SevenNet-0 (machine-learned potential) run on Ba2SrCaO8 in Immm, No. 71 (remark: doubtful: the cell and its end members may not have kept one structure) finished: ΔE_mix vs. Cmmm BaSrO4 and Cmmm BaCaO4 = -6.165 meV atom⁻¹